Simulation summary

Calculations on YPtSn3 (I4mm) with r2SCAN yield a states at Fermi level with spin-orbit coupling of 0.25 per eV per atom.
Calculations on monoclinic Au2 Co1 La8 Rh1 (P2/m) with r2SCAN yield a states at Fermi level with spin-orbit coupling of 1.06 per eV per atom.
Calculations on monoclinic Ga3 Ir1 La2 (Cm) with r2SCAN yield a states at Fermi level with spin-orbit coupling of 0.59 per eV per atom.
Calculations on hexagonal Ba1 H2 Pb1 Pt1 (P6₃/mmc) with r2SCAN yield a states at Fermi level with spin-orbit coupling of 0.30 per eV per atom.
Calculations on tetragonal Mg1 Sc1 Sn4 (I4/mcm) with r2SCAN yield a states at Fermi level with spin-orbit coupling of 0.53 per eV per atom.
Calculations on tetragonal Hf1 Ru2 Zn1 (P4/mmm) with r2SCAN yield a states at Fermi level with spin-orbit coupling of 0.85 per eV per atom and a cohesive energy with spin-orbit coupling of 5.33 eV/atom.
With r2SCAN, we obtain for tetragonal Au6 Mg2 Zn1 (P4₂/mnm) a states at Fermi level with spin-orbit coupling of 0.25 per eV per atom.
Calculations on tetragonal Pd2 Pt9 Zn1 (P4/mmm) with r2SCAN yield a states at Fermi level with spin-orbit coupling of 1.28 per eV per atom.
Calculations on tetragonal Ba1 Co1 Pd1 Sb2 (P4/nmm) with r2SCAN yield a states at Fermi level with spin-orbit coupling of 0.43 per eV per atom.
Calculations on Zr5SbAs2 (I4/mcm) with r2SCAN yield a states at Fermi level with spin-orbit coupling of 0.45 per eV per atom.
Calculations on orthorhombic C1 Pt1 Zr3 (Imma) with r2SCAN yield a states at Fermi level with spin-orbit coupling of 0.36 per eV per atom and a cohesive energy with spin-orbit coupling of 6.84 eV/atom.
Calculations on HfZn5 (P-62m) with r2SCAN yield a states at Fermi level with spin-orbit coupling of 0.33 per eV per atom and a cohesive energy with spin-orbit coupling of 2.33 eV/atom.
With r2SCAN, we obtain for hexagonal Co1 S6 Ta3 (P6₃22) a states at Fermi level with spin-orbit coupling of 0.31 per eV per atom and a cohesive energy with spin-orbit coupling of 5.63 eV/atom.
With r2SCAN, we obtain for monoclinic Cs2 O8 Sb3 (C2/m) a states at Fermi level with spin-orbit coupling of 0.13 per eV per atom.
Calculations on trigonal Ba3 La1 O9 Ta2 (P-3m1) with r2SCAN yield a states at Fermi level with spin-orbit coupling of 0.25 per eV per atom.
Calculations on tetragonal Ni2 Sb1 Y2 (P4/mbm) with r2SCAN yield a states at Fermi level with spin-orbit coupling of 0.62 per eV per atom.
Calculations on CoIr3Ga4 (I4/mmm) with r2SCAN yield a states at Fermi level with spin-orbit coupling of 0.26 per eV per atom.
Calculations on SrCu2Sn2 (P4/nmm) with r2SCAN yield a states at Fermi level with spin-orbit coupling of 0.39 per eV per atom.
With r2SCAN, we obtain for tetragonal Ge1 La1 Rh2 Sb1 (P4/nmm) a states at Fermi level with spin-orbit coupling of 0.55 per eV per atom.
With r2SCAN, we obtain for orthorhombic Au1 Cu2 La1 (Cmcm) a states at Fermi level with spin-orbit coupling of 0.50 per eV per atom.
Calculations on WCrP2 (Imm2) with r2SCAN yield a states at Fermi level with spin-orbit coupling of 0.29 per eV per atom and a cohesive energy with spin-orbit coupling of 4.87 eV/atom.
With r2SCAN, we obtain for tetragonal La2 P4 Pt1 Rh3 (P-4m2) a states at Fermi level with spin-orbit coupling of 0.45 per eV per atom and a cohesive energy with spin-orbit coupling of 5.42 eV/atom.
With r2SCAN, we obtain for tetragonal Au3 Ca2 Ge1 Zn4 (P-4m2) a states at Fermi level with spin-orbit coupling of 0.37 per eV per atom.
With r2SCAN, we obtain for Ca4Au3Sb (I4/mmm) a states at Fermi level with spin-orbit coupling of 0.37 per eV per atom.